gas-phase oxidative addition of HCl to NiCl₂ to form NiHCl₃ by ωB97X-D3(BJ) (remark: a species has a lower, rearranged form) => Ni Hirshfeld charge (product) 0.22 e